First-principles data

At the HSE06 with spin–orbit coupling level, holes in silver cadmium indium sulfide AgCdInS₃ (Cm) shows a Seebeck coefficient at 900 K (doping 1e+18 per cm³) of 678 μV/K, a Seebeck coefficient at 900 K (doping 1e+19 per cm³) of 483 μV/K, a Seebeck coefficient at 900 K (doping 1e+20 per cm³) of 285 μV/K and a Seebeck coefficient at 900 K (doping 1e+21 per cm³) of 101 μV/K.

According to HSE06 with spin–orbit coupling, electrons in molybdenum dioxydifluoride (MoO₂F₂) (Pmc2₁) has a Seebeck coefficient at 900 K (doping 1e+18 per cm³) of -703 μV/K, a Seebeck coefficient at 900 K (doping 1e+19 per cm³) of -505 μV/K, a Seebeck coefficient at 900 K (doping 1e+20 per cm³) of -306 μV/K and a Seebeck coefficient at 900 K (doping 1e+21 per cm³) of -109 μV/K.

According to r²SCAN with spin–orbit coupling, electrons in magnesium aluminium hydride (MgAl₂H₈) (P3̄m1) has a Seebeck coefficient at 900 K (doping 1e+18 per cm³) of -686 μV/K, a Seebeck coefficient at 900 K (doping 1e+19 per cm³) of -488 μV/K, a Seebeck coefficient at 900 K (doping 1e+20 per cm³) of -292 μV/K and a Seebeck coefficient at 900 K (doping 1e+21 per cm³) of -118 μV/K.

At the HSE06 with spin–orbit coupling level, electrons in ordered Sr₀.₇₅Ca₀.₂₅Te (Cmmm) shows a Seebeck coefficient at 900 K (doping 1e+18 per cm³) of -622 μV/K, a Seebeck coefficient at 900 K (doping 1e+19 per cm³) of -424 μV/K, a Seebeck coefficient at 900 K (doping 1e+20 per cm³) of -232 μV/K and a Seebeck coefficient at 900 K (doping 1e+21 per cm³) of -81 μV/K.